| crystal | case | theory | remark | out-of-plane kinetic energy of the departing fragment at 113.55 fs [eV] | out-of-plane kinetic energy of the departing fragment at 142.77 fs [eV] | out-of-plane kinetic energy of the departing fragment at 171.8 fs [eV] | out-of-plane kinetic energy of the departing fragment at 198.38 fs [eV] | out-of-plane kinetic energy of the departing fragment at 234.59 fs [eV] |
|---|---|---|---|---|---|---|---|---|
| monoclinic HfO$_2$(-111), initially bare, with O replaced by 2 F at 5.3 per nm² | recoil ejection of HfF from the surface, HfF given 20.54 eV along the outward surface normal as one unit, bound by 3 Hf-O and 4 Hf-F bonds, Hf 1.86 Å beneath the top atom, 1.31 nm² cell, T = 0 K, one MD run, leaving fragment counted as the kicked atoms and any ligands that stayed on them, without those that detached | r2SCAN molecular dynamics | may be off, as the trajectory didn't conserve energy well | 3.54 | 2.99 | 3.55 | 2.30 | 2.22 |